* ZrHfO4 (space group Pc), fluorine-for-oxygen substitution next to a lanthanum-for-hafnium substitution, polar orthorhombic phase, Hf and Zr in alternate (001) planes, charge +1, spin 1/2, on the O site with 1 Hf and 2 Zr at a mean 2.11 Å, about C1 symmetry, nucleus: O with 1 O at 2.07 Å, 1 Hf at 2.10 Å, 1 Zr at 2.11 Å and 1 La at 2.32 Å, with the most spin: PBEsol on HSE06 geometries (remark: a lower, rearranged state exists) ¹⁷O isotropic hyperfine coupling constant -39.1 MHz, uniaxial hyperfine constant b of the oxygen-17 nucleus (A∥ = a + 2b) -69.3 MHz, e²qQ/h for ¹⁷O -6.71 MHz, net unpaired spin inside the atomic Voronoi polyhedron 0.433 electrons
* monoclinic HfO2 (space group P21/c), Tc on Hf's site, charge -2, spin 1/2, about C1 symmetry, nucleus: O with 3 Hf at 2.08 to 2.23 Å and 1 Tc at 2.27 Å, 2.27 Å from the atom with the most spin: r2SCAN on HSE06 geometries (remark: in a test radical the isotropic part was over 25% off the all-electron value) ¹⁷O isotropic hyperfine coupling constant -11.3 MHz, uniaxial hyperfine constant b of the oxygen-17 nucleus (A∥ = a + 2b) -2.97 MHz
* sapphire (Al2O3), gallium-for-aluminum substitution next to a copper interstitial, charge 0, spin 1/2, about C3 symmetry, nucleus: O with 4 Al at 1.81 to 1.99 Å, 4.33 Å from the atom with the most spin, mean of 3 alike: DD-PBE0 on HSE06 geometries (remark: this charge is never the stable one) ¹⁷O isotropic hyperfine coupling constant -6.37 MHz, uniaxial hyperfine constant b of the oxygen-17 nucleus (A∥ = a + 2b) -0.70 MHz, net unpaired spin inside the atomic Voronoi polyhedron 0.004 electrons
* baddeleyite (ZrO2), osmium-for-zirconium substitution, charge +2, spin 1, about C1 symmetry, nucleus: O with 1 Os at 1.93 Å and 2 Zr at 2.19 to 2.21 Å, 1.93 Å from the atom with the most spin: PBEsol on HSE06 geometries ¹⁷O isotropic hyperfine coupling constant -2.48 MHz, uniaxial hyperfine constant b of the oxygen-17 nucleus (A∥ = a + 2b) -9.90 MHz, e²qQ/h for ¹⁷O -5.41 MHz, net unpaired spin inside the atomic Voronoi polyhedron 0.196 electrons